DFT results

AlInO3 (R3c), H at an interstitial site; r2SCAN, against HSE06's band edges; defect formation energy of the +1 hydrogen interstitial at the valence band edge with respect to gaseous H2 -1.47 eV
Ga3RbO5 (R-3c), H at an interstitial site; r2SCAN, against HSE06's band edges; defect formation energy of the +1 hydrogen interstitial at the valence band edge with respect to gaseous H2 -2.24 eV
AuBaK2BO3 (P6_3/mmc), H at an interstitial site; r2SCAN, against HSE06's band edges; defect formation energy of the +1 hydrogen interstitial at the valence band edge with respect to gaseous H2 -1.17 eV
InNaO2 (R-3m), H at an interstitial site; r2SCAN, against HSE06's band edges; defect formation energy of the +1 hydrogen interstitial at the valence band edge with respect to gaseous H2 -1.49 eV
monoclinic AlGaO3, H at an interstitial site; r2SCAN, against HSE06's band edges; defect formation energy of the +1 hydrogen interstitial at the valence band edge with respect to gaseous H2 -1.93 eV
KVO3 (Pbcm), interstitial H; r2SCAN, against HSE06's band edges; defect formation energy of the +1 hydrogen interstitial at the valence band edge with respect to gaseous H2 -2.23 eV
spinel In2MgO4, H at an interstitial site; r2SCAN, against HSE06's band edges; defect formation energy of the +1 hydrogen interstitial at the valence band edge with respect to gaseous H2 -1.53 eV